Simulation summary

Within r2SCAN, Ca3HfZr2N6 (space group C2/m) is found to have a directional harmonic mean hole mass ⟨1/m<sub>h</sub>*⟩⁻¹ of 0.411 m_e, a maximum zone-centre vibrational frequency of the computational cell of 621.1 cm-1 and a mixing energy relative to CaHfN<sub>2</sub> and CaZrN<sub>2</sub> in the R-3m structure of 0.780 meV per atom.